Relaxed structures from a DFT study of an O vacancy holding one H in amorphous In-Sb oxide (In:Sb = 5:1)

They can include metastable forms and reference structures, such as a clean host or a free molecule. Learned potentials proposed many of the starting structures, and made any amorphous part.

A periodic cell (HIn50O99Sb10, charge +1), relaxed in HSE06:
160
Lattice="12.7614 0 0 0 12.7614 0 0 0 12.7614" pbc="T T T"
O 7.606 8.102 0.045
O 5.223 4.192 0.08
O 6.397 11.245 0.17
O 9.256 11.189 0.249
O 2.536 11.909 0.23
O 9.379 1.686 0.614
In 4.882 2.089 0.564
H 5.641 11.701 0.598
O 4.03 9.793 0.702
In 8.986 9.3 0.942
In 1.165 0.694 0.995
Sb 1.499 6.335 0.985
In 7.935 12.759 0.979
O 2.729 2.321 1.075
O 12.109 12.001 1.057
In 4.809 5.813 1.317
O 12.401 2.049 1.428
O 10.917 5.082 1.48
In 11.331 7.247 1.49
O 6.715 1.926 1.627
O 7.851 5.068 1.572
O 1.604 9.864 1.675
O 4.824 0.26 1.753
In 8.478 3.12 1.934
O 1.106 4.687 1.938
O 3.097 6.967 1.896
In 10.893 0.764 1.963
O 9.33 7.553 2.216
In 3.458 11.569 2.177
O 0.518 7.315 2.405
O 5.985 7.244 2.471
O 11.276 9.224 2.632
In 12.023 3.822 2.748
In 12.745 10.742 2.736
O 9.069 0.228 2.815
O 4.193 4.517 2.839
In 2.464 3.335 2.901
O 1.578 12.422 2.893
O 8.682 10.049 2.965
O 10.245 2.671 3.12
In 2.526 8.602 3.12
In 7.799 6.28 3.268
In 5.562 1.559 3.425
O 4.008 10.068 3.519
Sb 7.455 11.588 3.712
O 0.64 2.71 3.941
In 5.556 8.624 3.949
Sb 9.806 8.758 3.868
O 11.742 12.16 3.874
O 3.415 1.651 3.973
O 7.64 2.529 3.991
O 10.774 7.168 4.392
O 12.477 5.247 4.543
O 0.946 9.203 4.49
O 5.933 12.684 4.545
In 0.571 0.72 4.553
O 6.327 5.37 4.6
In 0.059 7.303 4.615
O 8.139 7.917 4.574
In 9.395 1.377 4.662
O 8.791 4.876 4.743
In 4.255 5.407 4.748
O 3.551 7.466 4.684
O 6.551 10.223 4.805
O 5.381 2.889 5.134
O 2.76 3.989 5.192
O 8.517 12.186 5.277
Sb 7.219 3.832 5.353
O 10.455 9.711 5.396
O 11.265 1.167 5.668
Sb 3.552 2.227 5.837
In 0.648 3.858 5.839
In 10.504 5.53 5.798
In 4.898 11.403 5.786
O 5.681 8.033 5.986
In 11.177 11.679 5.975
O 0.68 12.068 6.112
O 1.601 1.886 6.341
O 3.522 9.867 6.311
O 8.765 2.477 6.518
In 1.329 10.057 6.472
O 3.983 0.458 6.569
In 7.639 8.074 6.597
O 11.472 3.961 6.7
Sb 3.875 7.948 6.714
O 4.081 6.027 6.837
O 12.186 7.199 6.782
O 1.887 7.967 7.004
O 9.415 6.831 7.052
O 6.801 4.082 7.174
In 7.82 11.865 7.339
In 10.726 2.183 7.445
In 10.648 8.645 7.371
O 8.674 9.704 7.448
O 12.088 10.174 7.427
O 4.027 2.959 7.548
O 1.25 5.064 7.527
O 9.95 12.549 7.502
O 5.828 11.052 7.601
O 6.812 1.014 7.753
In 1.3 0.332 7.91
Sb 7.707 2.695 8.28
Sb 0.705 6.893 8.252
O 2.017 10.888 8.339
In 3.435 4.79 8.388
In 4.806 1.236 8.605
O 7.334 7.549 8.606
O 4.401 8.429 8.562
O 12.341 2.267 8.77
O 8.968 4.1 8.764
In 4.106 10.518 8.881
In 8.898 6.086 9.13
O 2.81 0.786 9.165
In 0.411 4.075 9.329
O 2.311 6.598 9.266
O 12.551 12.51 9.331
O 8.98 1.616 9.413
O 12.209 5.916 9.431
O 0.118 8.354 9.44
O 6.209 2.761 9.53
O 9.915 7.959 9.473
In 8.303 9.31 9.512
In 0.279 10.446 9.541
O 8.265 11.412 9.508
In 10.305 12.152 9.456
O 2.391 3.803 9.857
O 4.723 5.503 9.919
In 5.791 7.333 9.909
O 4.942 12.256 9.95
O 10.952 10.38 10.298
O 6.442 9.528 10.585
O 7.341 5.966 10.726
In 12.25 1.543 10.781
In 6.716 11.773 10.81
In 11.471 7.61 10.892
O 3.149 10.447 10.853
In 6.14 4.204 10.986
In 3.138 6.606 11.086
In 3.065 12.756 11.06
O 10.654 2.985 11.212
O 10.501 0.407 11.262
Sb 9.064 1.942 11.407
O 0.296 3.618 11.427
O 4.086 1.827 11.486
O 10.109 6.038 11.527
O 7.581 0.664 11.735
O 1.279 1.108 11.683
O 0.548 10.303 11.7
In 2.337 3.132 11.821
O 7.986 3.482 11.854
O 4.936 7.282 11.928
In 11.448 4.572 12.289
In 11.256 10.871 12.292
O 2.033 7.952 12.355
Sb 2.275 9.919 12.526
O 2.62 5.261 12.555
In 8.31 6.066 12.558
O 12.638 6.452 12.629
In 5.758 9.072 12.595
O 10.839 8.688 12.669

A periodic cell (HIn50O99Sb10, charge +1), relaxed in r2SCAN:
160
Lattice="12.7614 0 0 0 12.7614 0 0 0 12.7614" pbc="T T T"
O 5.086 4.19 0.006
O 12.459 6.406 0.029
O 6.953 10.867 0.215
O 2.659 11.908 0.325
O 4.128 9.808 0.548
O 9.231 1.453 0.595
In 4.835 2.151 0.596
O 9.67 11.483 0.667
In 8.823 9.642 0.815
In 7.371 0.146 0.987
In 1.176 0.628 1.039
Sb 1.431 6.295 1.019
O 2.707 2.291 1.112
O 12.329 11.895 1.096
O 12.234 1.822 1.235
O 10.51 4.534 1.298
In 4.877 5.834 1.269
O 7.717 5.159 1.418
In 11.359 7.564 1.47
O 6.707 2.218 1.628
In 8.651 3.258 1.555
O 5.156 0.239 1.723
In 10.696 0.387 1.816
O 1.731 9.847 1.758
O 3.074 6.847 1.917
O 0.983 4.639 1.962
O 9.313 7.669 2.135
O 6.124 7.322 2.255
In 3.65 11.612 2.298
O 0.49 7.356 2.431
In 11.943 3.509 2.482
O 11.205 9.41 2.618
O 8.457 0.078 2.815
O 4.274 4.495 2.805
In 0.104 10.753 2.849
In 2.468 3.383 2.907
O 10.189 2.313 2.976
O 8.437 10.104 2.963
O 1.576 12.447 2.97
In 2.647 8.538 3.138
In 7.881 6.247 3.165
O 4.305 9.791 3.24
In 5.704 1.74 3.467
In 5.898 8.649 3.833
Sb 9.757 8.795 3.804
O 11.581 12.187 3.806
O 3.552 1.728 3.933
O 0.581 2.703 3.864
O 7.664 2.59 4.077
Sb 7.704 11.598 4.07
H 3.662 11.914 4.247
O 10.792 7.259 4.341
O 0.929 9.278 4.448
O 6.192 12.732 4.433
In 0.479 0.739 4.544
O 8.057 7.938 4.479
O 12.441 5.289 4.609
O 6.393 5.491 4.562
In 0.121 7.315 4.646
In 9.427 1.543 4.725
O 8.889 4.902 4.684
In 4.292 5.382 4.74
O 3.281 7.294 4.733
O 6.648 10.283 4.964
O 2.714 4.012 5.137
O 5.387 3.081 5.18
Sb 7.262 3.956 5.372
O 10.209 9.8 5.353
O 8.786 12.3 5.472
O 11.289 1.219 5.712
In 4.785 11.501 5.653
Sb 3.559 2.284 5.832
In 0.61 3.85 5.809
In 10.587 5.564 5.81
O 5.626 8.006 5.82
In 11.103 11.724 5.978
O 0.605 12.111 6.118
O 3.473 9.824 6.155
O 1.603 1.901 6.303
In 1.288 10.095 6.443
O 4.094 0.569 6.574
O 8.812 2.534 6.575
Sb 3.816 7.936 6.618
In 7.562 8.057 6.556
O 11.486 3.954 6.821
O 4.15 6.022 6.843
O 12.119 7.191 6.793
O 9.355 6.847 6.973
O 1.814 7.976 6.989
O 6.887 4.222 7.215
In 10.579 8.672 7.318
O 11.989 10.204 7.331
O 8.544 9.736 7.447
O 1.261 5.067 7.51
O 5.754 11.149 7.506
In 7.793 11.905 7.536
In 10.719 2.144 7.561
O 4.016 3.005 7.56
O 9.991 12.604 7.631
O 6.801 1.059 7.715
In 1.246 0.387 7.938
O 2.07 10.912 8.243
Sb 7.712 2.731 8.298
Sb 0.693 6.889 8.256
In 3.406 4.819 8.385
O 7.266 7.468 8.544
O 4.398 8.436 8.46
In 4.806 1.243 8.621
O 12.435 2.121 8.779
In 4.143 10.518 8.84
O 9.036 4.063 8.852
In 8.895 6.067 9.096
O 2.831 0.751 9.162
In 0.377 4.034 9.272
O 2.324 6.632 9.276
O 8.901 1.556 9.41
O 12.201 5.912 9.442
O 9.855 7.992 9.37
O 0.135 8.386 9.412
O 6.191 2.793 9.521
In 8.158 9.224 9.489
In 10.473 11.912 9.454
O 12.655 12.388 9.459
O 8.296 11.32 9.64
In 0.613 10.405 9.719
O 2.36 3.791 9.841
In 5.711 7.294 9.867
O 4.686 5.477 9.951
O 4.96 12.181 10.006
O 11.122 10.209 10.37
O 6.235 9.408 10.489
O 7.326 5.946 10.694
In 11.385 7.798 10.816
O 2.885 10.451 10.751
In 12.241 1.487 10.868
In 6.168 4.188 11.027
In 6.684 11.589 10.952
In 3.119 6.529 11.137
In 3.096 12.736 11.088
O 10.482 0.275 11.22
O 10.598 2.855 11.186
Sb 9.014 1.777 11.39
O 0.234 3.581 11.385
O 10.097 6.09 11.353
O 4.086 1.822 11.486
O 7.37 0.656 11.685
O 1.312 1.068 11.705
In 2.306 3.096 11.801
O 8.017 3.391 11.937
O 0.562 10.169 11.854
In 11.342 4.572 12.131
O 4.957 7.138 12.059
In 11.368 10.869 12.342
O 2.003 7.889 12.403
O 2.457 5.184 12.54
In 8.363 6.196 12.492
O 7.801 8.206 12.529
O 10.739 8.77 12.63
Sb 2.33 9.896 12.605
In 5.841 8.947 12.663

A periodic cell (HIn50O99Sb10, charge +1), relaxed in HSE06:
160
Lattice="12.7614 0 0 0 12.7614 0 0 0 12.7614" pbc="T T T"
O 5.118 4.236 0.007
O 12.447 6.375 0.049
O 6.924 10.908 0.186
O 2.67 11.904 0.329
O 9.197 1.445 0.613
In 4.797 2.231 0.644
O 4.082 9.747 0.611
O 9.742 11.423 0.624
In 8.806 9.669 0.845
In 7.249 0.197 0.966
In 1.168 0.594 1.006
Sb 1.406 6.254 1.013
O 2.679 2.299 1.123
O 12.331 11.873 1.066
O 12.226 1.758 1.26
O 10.516 4.433 1.331
In 4.847 5.862 1.27
O 7.779 5.188 1.447
In 11.387 7.611 1.456
In 8.642 3.256 1.554
O 6.662 2.271 1.685
O 1.617 9.804 1.654
O 5.126 0.277 1.75
In 10.667 0.342 1.782
O 3.035 6.843 1.884
O 0.959 4.607 1.95
O 9.357 7.696 2.14
O 6.06 7.293 2.338
In 3.634 11.627 2.289
O 0.494 7.32 2.427
In 11.929 3.419 2.485
O 8.347 0.024 2.723
O 11.257 9.38 2.66
O 4.211 4.522 2.79
In 0.104 10.766 2.818
In 2.439 3.376 2.915
O 10.161 2.228 3.012
O 8.561 10.14 2.996
O 1.587 12.433 2.95
In 2.558 8.535 3.055
In 7.857 6.315 3.166
O 4.156 9.819 3.246
In 5.693 1.721 3.51
Sb 9.785 8.797 3.824
O 11.606 12.168 3.805
O 0.567 2.687 3.884
In 5.644 8.574 3.901
O 3.543 1.755 3.956
Sb 7.664 11.585 4.02
O 7.654 2.539 4.191
H 3.673 11.958 4.274
O 10.782 7.24 4.352
O 0.955 9.246 4.446
O 6.217 0.001 4.494
In 0.479 0.714 4.537
O 8.104 7.956 4.494
O 12.484 5.331 4.635
O 6.359 5.535 4.566
O 8.838 4.912 4.676
In 4.259 5.39 4.72
In 0.082 7.343 4.652
O 3.504 7.406 4.664
In 9.435 1.51 4.792
O 6.538 10.272 4.778
O 2.693 4.024 5.139
O 5.344 3.148 5.153
Sb 7.204 3.994 5.331
O 10.33 9.751 5.379
O 8.784 12.243 5.397
In 4.788 11.532 5.649
O 11.318 1.149 5.743
Sb 3.539 2.31 5.841
In 0.618 3.876 5.814
In 10.571 5.553 5.765
O 5.679 8.051 5.925
In 11.141 11.684 5.998
O 0.652 12.081 6.101
O 3.503 9.832 6.219
O 1.607 1.904 6.312
In 1.346 10.08 6.43
O 4.112 0.616 6.575
Sb 3.856 7.947 6.65
In 7.623 8 6.553
O 8.926 2.436 6.682
O 11.476 3.95 6.72
O 4.107 6.029 6.822
O 12.142 7.211 6.811
O 9.391 6.808 6.995
O 1.854 7.947 6.966
O 6.96 4.159 7.18
In 10.61 8.658 7.341
O 8.579 9.685 7.42
O 12.069 10.166 7.374
In 10.811 2.163 7.537
O 1.246 5.067 7.539
O 5.775 11.141 7.464
In 7.794 11.893 7.493
O 4.011 3.036 7.553
O 9.94 12.486 7.592
O 6.827 1.054 7.724
In 1.302 0.36 7.919
Sb 0.707 6.894 8.249
Sb 7.763 2.694 8.302
O 2.053 10.901 8.282
In 3.414 4.836 8.404
O 7.281 7.449 8.549
O 4.396 8.439 8.492
In 4.831 1.266 8.599
O 12.417 2.224 8.815
In 4.144 10.529 8.841
O 9.001 4.06 8.911
In 8.874 6.056 9.099
O 2.858 0.754 9.158
In 0.416 4.076 9.338
O 2.315 6.624 9.286
O 12.583 12.474 9.342
O 9.861 7.963 9.393
O 0.125 8.362 9.417
O 8.907 1.53 9.461
O 6.22 2.813 9.499
O 12.218 5.924 9.453
In 8.188 9.222 9.452
In 0.385 10.433 9.533
In 10.363 12.018 9.487
O 8.264 11.309 9.6
O 2.383 3.804 9.87
O 4.698 5.501 9.95
In 5.729 7.306 9.88
O 5.006 12.222 9.945
O 11.068 10.288 10.312
O 6.304 9.397 10.486
O 7.33 5.963 10.728
In 12.238 1.5 10.847
In 11.41 7.682 10.806
O 3.138 10.48 10.826
In 6.694 11.612 10.918
In 6.187 4.194 11.016
In 3.117 6.56 11.143
In 3.128 12.729 11.081
O 10.591 2.854 11.221
O 10.487 0.311 11.255
Sb 9.012 1.784 11.422
O 0.231 3.58 11.422
O 10.09 6.063 11.417
O 4.078 1.815 11.547
O 7.377 0.658 11.684
O 1.306 1.056 11.682
O 0.648 10.301 11.675
In 2.295 3.077 11.807
O 7.999 3.372 11.962
O 4.945 7.185 12.04
In 11.322 4.539 12.178
In 11.429 10.814 12.301
O 1.968 7.905 12.365
O 2.445 5.192 12.521
In 8.347 6.243 12.517
Sb 2.337 9.904 12.548
O 10.81 8.746 12.572
In 5.803 9.019 12.612
O 7.744 8.224 12.661
